Computed values

Task: estimate the rev-vdW-DF2 result for an ordered monolayer of the phosphonic acid C6H7O3P (R-PO(OH)2 → RPO3* + H2, R = phenyl) on bare Co(0001) (3.81 molecules per nm², 2 per cell) (remark: this kind of calculation missed its lab check; such changes were mostly too negative).
Answer: work function change upon coating -1.35 eV

Q: What does rev-vdW-DF2 give for an ordered monolayer of the silanetriol C12H12O3Si (O-H* + R-Si(OH)3 → O-Si(OH)2R* + H2O, R = biphenyl-4-yl) on β-Si3N4(0001) substrate with 6.0 OH sites/nm² and 6.0 NH sites/nm² (2 × 10¹⁴ molecules/cm², 1 per cell) (remark: this kind of calculation missed its lab check; such changes were mostly too negative; the silanes aren't cross-linked)?
A: The work function shift relative to the uncoated surface, from the vacuum potential step in the absence of band bending is -1.54 eV.

Q: What does BEEF-vdW on rev-vdW-DF2 geometries give for an ordered monolayer of the thiol C11H24S (R-SH → RS* + ½ H2, R = undecyl) on bare (100) surface of TiN (3.74 × 10¹⁴ molecules/cm², 1 per cell) (remark: this kind of calculation missed its lab check; such changes were mostly too negative)?
A: The work function change upon coating is 1.02 eV.

Task: estimate the BEEF-vdW on rev-vdW-DF2 geometries result for an ordered monolayer of the phosphonic acid C10H6F17O3P (R-PO(OH)2 → RPO3H* + H*, R = 1H,1H,2H,2H-perfluorodecyl, H* on a surface anion) on pristine (-111) facet of monoclinic-phase ZrO2 (3.38 × 10¹⁴ molecules/cm², 3 per cell) (remark: this kind of calculation missed its lab check; such changes were mostly too negative; protons moved, so the layer isn't quite the equation's product).
Answer: work function shift relative to the uncoated surface, from the vacuum potential step in the absence of band bending 0.60 eV

Q: What does rev-vdW-DF2 give for an ordered monolayer of the alkyne C8H6 (R-C≡CH → RCC* + ½ H2, R = phenyl) on unmodified copper (111) (4.55 × 10¹⁴ molecules/cm², 2 per cell) (remark: this kind of calculation missed its lab check; such changes were mostly too negative)?
A: The work function change upon coating is -1.80 eV.

Q: What does rev-vdW-DF2 give for an ordered monolayer of the thiol C11H24S (R-SH → RS* + H*, R = undecyl, H* on a surface anion) on pristine α-Al2O3(0001) (2.56 × 10¹⁴ molecules/cm², 1 per cell) (remark: this kind of calculation missed its lab check; such changes were mostly too negative)?
A: The work function shift relative to the uncoated surface, from the vacuum potential step in the absence of band bending is 0.21 eV.

Task: estimate the rev-vdW-DF2 result for an ordered monolayer of the thiol C12H26S (R-SH → RS* + ½ H2, R = dodecyl) on unmodified platinum (111) (5 × 10¹⁴ molecules/cm², 1 per cell) (remark: this kind of calculation missed its lab check; such changes were mostly too negative).
Answer: work function change upon coating -2.36 eV

Q: What does optB88-vdW on rev-vdW-DF2 geometries give for an ordered monolayer of the alkyne C12H5F17 (Si-H* + R-C≡CH → Si-CH=CHR*, R = 1H,1H,2H,2H-perfluorodecyl) on Si(100)-(2×1), with one H on each dimer atom (3.38 molecules per nm², 2 per cell) (remark: this kind of calculation missed its lab check; such changes were mostly too negative)?
A: The work function shift relative to the uncoated surface, from the vacuum potential step in the absence of band bending is 0.82 eV.

Q: What does r2SCAN+rVV10 on rev-vdW-DF2 geometries give for an ordered monolayer of the thiol C4H10S (R-SH → RS* + ½ H2, R = butyl) on unmodified silver (111) (3.97 × 10¹⁴ molecules/cm², 2 per cell) (remark: this kind of calculation missed its lab check; without the metal adatoms that real thiolates bind; such changes were mostly too negative)?
A: The work function change upon coating is -0.50 eV.

Task: estimate the r2SCAN+rVV10 on rev-vdW-DF2 geometries result for an ordered monolayer of the carboxylic acid C12H24O2 (R-COOH → RCOO* + ½ H2, R = undecyl) on bare W(110) (4.04 molecules per nm², 2 per cell) (remark: this kind of calculation missed its lab check; such changes were mostly too negative).
Answer: work function change upon coating -2.11 eV

Task: estimate the BEEF-vdW on rev-vdW-DF2 geometries result for an ordered monolayer of the thiol C4H10S (R-SH → RS* + ½ H2, R = butyl) on unmodified tantalum (110) (5.21 × 10¹⁴ molecules/cm², 2 per cell) (remark: this kind of calculation missed its lab check; such changes were mostly too negative).
Answer: work function change upon coating -2.52 eV

Task: estimate the BEEF-vdW on rev-vdW-DF2 geometries result for an ordered monolayer of the thiol C6H6S (R-SH → RS* + H*, R = phenyl, H* on a surface anion) on adsorbate-free anatase TiO2(101) (2.58 × 10¹⁴ molecules/cm², 1 per cell) (remark: this kind of calculation missed its lab check; such changes were mostly too negative; protons moved, so the layer isn't quite the equation's product).
Answer: work function shift relative to the uncoated surface, from the vacuum potential step in the absence of band bending -1.08 eV

Task: estimate the optB88-vdW on rev-vdW-DF2 geometries result for an ordered monolayer of the amine C18H39N (R-NH2 → RNH2*, R = octadecyl) on pristine (001) facet of monoclinic-phase WO3 (3.69 × 10¹⁴ molecules/cm², 2 per cell) (remark: this kind of calculation missed its lab check; such changes were mostly too negative).
Answer: work function shift relative to the uncoated surface, from the vacuum potential step in the absence of band bending -1.99 eV

Task: estimate the BEEF-vdW on rev-vdW-DF2 geometries result for an ordered monolayer of the alcohol C18H38O (R-OH → RO* + ½ H2, R = octadecyl) on unmodified molybdenum (110) (3.58 × 10¹⁴ molecules/cm², 1 per cell) (remark: this kind of calculation missed its lab check; such changes were mostly too negative).
Answer: work function change upon coating -1.71 eV

Q: What does BEEF-vdW on rev-vdW-DF2 geometries give for an ordered monolayer of the thiol C8H18S (R-SH → RS* + ½ H2, R = octyl) on unmodified iridium (111) (3.93 × 10¹⁴ molecules/cm², 1 per cell) (remark: this kind of calculation missed its lab check; such changes were mostly too negative)?
A: The work function change upon coating is -1.84 eV.

Q: What does rev-vdW-DF2 give for an ordered monolayer of the carboxylic acid C7H5F9O2 (R-COOH → RCOO* + H*, R = 1H,1H,2H,2H-perfluorohexyl, H* on a surface anion) on bare (111) surface of Cu2O (3.23 × 10¹⁴ molecules/cm², 1 per cell) (remark: this kind of calculation missed its lab check; such changes were mostly too negative; a non-stoichiometric surface may be more stable; protons moved, so the layer isn't quite the equation's product; includes a rearrangement of the surface)?
A: The work function shift relative to the uncoated surface, from the vacuum potential step in the absence of band bending is 0.24 eV.

Task: estimate the rev-vdW-DF2 result for an ordered monolayer of the carboxylic acid C19H38O2 (R-COOH → RCOO* + H*, R = octadecyl, H* on a surface anion) on bare monoclinic HfO2(-111) (4.58 molecules per nm², 2 per cell) (remark: this kind of calculation missed its lab check; such changes were mostly too negative).
Answer: work function shift relative to the uncoated surface, from the vacuum potential step in the absence of band bending -1.52 eV

Task: estimate the r2SCAN+rVV10 on rev-vdW-DF2 geometries result for an ordered monolayer of the thiol C11H22S (R-SH → RS* + ½ H2, R = undec-10-enyl) on unmodified ruthenium (0001) (4.54 × 10¹⁴ molecules/cm², 2 per cell) (remark: this kind of calculation missed its lab check; such changes were mostly too negative).
Answer: work function change upon coating -1.65 eV

Q: What does BEEF-vdW on rev-vdW-DF2 geometries give for an ordered monolayer of the thiol C12H26S (R-SH → RS* + ½ H2, R = dodecyl) on bare Au(111) (4.58 molecules per nm², 1 per cell) (remark: this kind of calculation missed its lab check; without the metal adatoms that real thiolates bind; such changes were mostly too negative; without the herringbone reconstruction)?
A: The work function change upon coating is -1.20 eV.

Task: estimate the BEEF-vdW on rev-vdW-DF2 geometries result for an ordered monolayer of the thiol C12H26S (R-SH → RS* + H*, R = dodecyl, H* on a surface anion) on bare wurtzite ZnO(10-10) (3.98 × 10¹⁴ molecules/cm², 2 per cell) (remark: this kind of calculation missed its lab check; such changes were mostly too negative).
Answer: work function shift relative to the uncoated surface, from the vacuum potential step in the absence of band bending -0.61 eV